First-principles data

Compound, Symmetry, System, Theory, Remark, Result
PtNi2, P-3m1, "(10-11) surface, 8.5 Å film", DFT-PBE, doubtful: it includes the strain energy of another functional's geometry, specific surface energy 2.37 J m-2
CuPt-ordered In0.5Ga0.5As(11-20) surface, R3m, 6.2 Å film, DFT-PBE, -, CBM depth below vacuum 4.35 eV